formula, system, functional, remark, vacuum level at the polarization's positive face minus that at its negative face [eV]
"slab model of the orthorhombic Pca21 Hf0.5Zr0.5O2 (011) surface (free-standing, 8 cation layers)", "polar axis c, Hf and Zr in alternate planes, with 1 HCl taken up on each face per 37 Å² cell", LDA on r²SCAN+rVV10 geometries, not checked against measurements; it may have no barrier to the lower form; sensitive to the arrangement of H; only metastable, -2.45
a free-standing (101) film of 8 cation layers cut from polar orthorhombic (Pca21) HfO2, "polar axis c, with 3 × (O replaced by NH) on each face per 36 Å² cell", LDA on r²SCAN+rVV10 geometries, not checked against measurements; it may have no barrier to the lower form; sensitive to the arrangement of H; only metastable, -1.64
"slab model of the orthorhombic Pca21 ZrO2 (111) surface (free-standing, 10 cation layers)", "polar axis c, with 1 × (OH⁻ added on the positive face and H⁺ added on the negative face) per 46 Å² cell", r²SCAN on r²SCAN+rVV10 geometries, not checked against measurements; sensitive to the arrangement of H, 0.62